Computed values

Compound & Space group & System & Functional & Lattice thermal conductivity within one 100 nm grain (a) [W/(m K)] & Lattice thermal conductivity within one 100 nm grain (b) [W/(m K)] & Lattice thermal conductivity within one 100 nm grain (c) [W/(m K)] \\
\hline
Cs2Ba2US6 & C2/m & at 600 K & r2SCAN+rVV10 & 0.64 & 0.65 & 0.46 \\
low-temperature TiNaSi2O6 pyroxene & - & at a temperature of 300 K & r2SCAN+U & 6.4 & 3.5 & 3.4 \\
TiI4O12 & P-1, No. 2 & at a temperature of 300 K & r2SCAN+rVV10 & 2.2 & 1.3 & 1.4 \\
Sn2SrBa3 & Ibam, No. 72 & at a temperature of 300 K & DFT-r2SCAN & 0.54 & 0.55 & 0.62 \\
SnRhAgS4 & Imma, No. 74 & at a temperature of 300 K & DFT-r2SCAN & 2.8 & 2.7 & 2.2 \\
Cu2OCl2 & Fddd & at 600 K & DFT-r2SCAN & 1.7 & 2.3 & 1.1 \\
InZn2PN4 & Pmn21, No. 31 & at a temperature of 600 K & DFT-r2SCAN & 6.0 & 4.4 & 6.0 \\
GaCa6N5 & P63/mcm, No. 193 & at a temperature of 300 K & DFT-r2SCAN & 3.0 & 3.0 & 3.3 \\
Au4Tl2S3 & Pmmn, No. 59 & at a temperature of 300 K & DFT-r2SCAN & 0.72 & 0.27 & 0.32 \\
CuAsO4 & C2/m, No. 12 & at a temperature of 300 K & r2SCAN+rVV10 & 6.1 & 57 & 18 \\
Bi2MgYbK2 & P-4m2, No. 115 & at a temperature of 600 K & r2SCAN+rVV10 & 0.71 & 0.71 & 0.33 \\
ScGaTeO6 & P-31c & at 300 K & DFT-r2SCAN & 7.2 & 7.2 & 5.7 \\
Bi2Sr2O2Te3 & C2/m, No. 12 & at a temperature of 600 K & r2SCAN+rVV10 & 0.42 & 1.1 & 0.49 \\
GdLa7O12 & I212121, No. 24 & at a temperature of 600 K & DFT-r2SCAN & 2.3 & 2.3 & 2.2 \\
MgCdO2 & Cm & at 300 K & DFT-r2SCAN & 5.0 & 14 & 6.2 \\
Y2NBr2Cl & C2/m, No. 12 & at a temperature of 600 K & r2SCAN+rVV10 & 0.60 & 2.9 & 0.96 \\
MgFeCrO4 & P4122 & at 300 K & r2SCAN+U & 9.9 & 9.9 & 11 \\
GaSb3(PO4)6 & R3 & at 300 K & DFT-r2SCAN & 1.8 & 1.8 & 1.7 \\
InPO4 & Pnma, No. 62 & at a temperature of 300 K & DFT-r2SCAN & 3.0 & 3.1 & 2.5 \\
In2Ag2GeO6 & C2/m, No. 12 & at a temperature of 600 K & DFT-r2SCAN & 3.3 & 2.9 & 3.2 \\
GaNiAgF6 & P-31c, No. 163 & at a temperature of 300 K & r2SCAN+U & 2.3 & 2.3 & 0.93 \\
La2WO6 & P212121 & at 300 K & DFT-r2SCAN & 1.7 & 1.7 & 1.7 \\
In2BiSbO8 & Cmmm, No. 65 & at a temperature of 600 K & DFT-r2SCAN & 6.8 & 4.0 & 7.2 \\
FeYO4 & I41/amd, No. 141 & at a temperature of 300 K & r2SCAN+U & 5.0 & 5.0 & 7.7 \\